First-principles data

DFT-HSE06 predicts that a neutral O vacancy (site 2 of 5) in Ba2VPO7 (Cm) (33-atom cell) has a calculated widest gap near the Fermi level of 3.938 eV and a calculated gap between filled and empty levels of 3.938 eV.
DFT (LDA) predicts that Hf substituting for Cu (Hf_Cu) in BaCu2O2 (I4_1/amd) (1 out of 12) (remark: doubtful: it includes the strain energy of another functional's geometry) has a substitution energy of -0.01 eV.
r²SCAN-L predicts that F substituting for O (F_O) (site 3 of 6) in Sc2ZnVO6 (P1) (1 out of 18) (remark: doubtful) has a calculated widest gap near the Fermi level of 1.954 eV.
DFT-PBEsol gives the (10-10) surface of Ca2PdAl3 (P63/mmc) (4.8 Å film) a density of states within about 0.2 eV of the Fermi level of 0.949 states/eV per atom.
DFT-HSE06 predicts that a neutral vacancy on the Si sublattice (V_Si) in PuSi2 (P6/mmm) (supercell size: 36 atoms) (remark: not the ground state) has a density of states within about 0.4 eV of the Fermi level of 0.407 states/eV per atom, a spin polarisation near the Fermi level of -17.59 % and a largest spin moment on one atom of 4.954 μB.
PET-OMat-S (machine-learned potential) predicts that Ni substituting for Cr (Ni_Cr) in V5W2Cr (I4/mmm) (1 out of 4) has a substitution energy of -0.31 eV.
HSE06+D3(BJ) predicts that I substituting for Te (I_Te) (site 1 of 4) in AuGaTe2 (P1) (1 out of 12) has a calculated gap between filled and empty levels of 0.000 eV.
DFT-HSE06 predicts that a neutral Rh-on-Zr antisite in MgZrRhNi (F-43m) (32-atom cell) has a density of states within about 0.4 eV of the Fermi level of 0.489 states/eV per atom.
DFT (LDA) predicts that Zn substituting for Co (Zn_Co) (site 1 of 7) in FeCo7Pd4 (P3m1) (x_Zn = 3.57%) has a density of states within about 0.4 eV of the Fermi level of 1.247 states/eV per atom, a spin polarisation near the Fermi level of -41.64 %, a net spin moment of the cell of 58.9 μB and a largest spin moment on one atom of 2.302 μB.
DFT-HSE06 gives a neutral vacancy on the Sb sublattice (V_Sb) in Ga2Al2P3Sb (P3m1) (supercell size: 32 atoms) a calculated gap between filled and empty levels of 0.000 eV.
DFT-PBEsol predicts that V6CrRu (P4/mmm) has a reflectance at 589 nm of 63.44 %.
DFT-HSE06 predicts that a neutral vacancy on the Hf sublattice (V_Hf) in HfZrTi2N4 (P4/mmm) (supercell size: 32 atoms) has a density of states within about 0.4 eV of the Fermi level of 0.268 states/eV per atom.
PBEsol+DMFT gives L12 Fe3Ge a largest lasting moment of a d shell in the paramagnet of 1.744 μB and a largest instantaneous moment of a d shell of 2.308 μB.
TASK predicts that the (100) surface plane of BaRuIrGe2 (I-4m2) (film 17.1 angstroms in thickness) has a density of states within about 0.2 eV of the Fermi level of 0.359 states/eV per atom.
DFT-r2SCAN gives Zr5TiZn4 (P4/mmm) a formation energy of -0.24 eV per atom.
WC gives a neutral vacancy on the Co sublattice (V_Co) in Sr2RuCoO6 (C2/m) (supercell size: 40 atoms) a density of states within about 0.4 eV of the Fermi level of 0.687 states/eV per atom, a spin polarisation near the Fermi level of 11.34 %, a net spin moment of the cell of 14.54 μB and a largest spin moment on one atom of 2.518 μB.
MS-PBEl gives the (100) surface plane of Ag2Al (P4/nmm) (film 7.1 angstroms in thickness) (remark: doubtful) a density of states within about 0.2 eV of the Fermi level of 0.390 states/eV per atom.
GW (G₀W₀@PBEsol) predicts that the (010) surface plane of ZnSiO3 (Pnc2) (film 7.2 angstroms in thickness) has a calculated band gap of 5.47 eV.
DFT-r2SCAN predicts that a neutral B-on-Fe antisite defect (B_Fe) (3-fold site) in Fe12B5Si (Immm) (supercell size: 36 atoms) has a density of states within about 0.4 eV of the Fermi level of 0.544 states/eV per atom, a spin polarisation near the Fermi level of -32.53 %, a net spin moment of the cell of 52.05 μB and a largest spin moment on one atom of 2.729 μB.
DFT-r2SCAN predicts that In substituting for Mg (In_Mg) (8-fold site) in Mg4Ag3Ga (P4/mmm) (1 out of 16) (remark: doubtful) has a density of states within about 0.4 eV of the Fermi level of 0.309 states/eV per atom.
DFT-PBEsol gives As substituting for Ti (As_Ti) in baddeleyite-type TiO2 (P2_1/c) (x_As = 12.5%) (remark: doubtful) a net spin moment of the cell of 0.394 μB and a largest spin moment on one atom of 0.059 μB.
DFT-PBEsol gives Pt substituting for Cd (Pt_Cd) in stannite Cu2CdSnTe4 (1 out of 4) a substitution energy of 0.87 eV.
DFT-r2SCAN gives the (10-10) surface plane of Fe6Co5Ni (P-3m1) (film 6.9 angstroms in thickness) (remark: doubtful: the result may have an error that comes from the set-up or the analysis) a largest spin moment on one atom of 3.272 μB.
DFT-r2SCAN predicts that a (11-20) slab of HfZrBiSb (thickness ≈ 10 Å, As substituted for the outermost Bi) has a density of states within about 0.2 eV of the Fermi level of 0.667 states/eV per atom.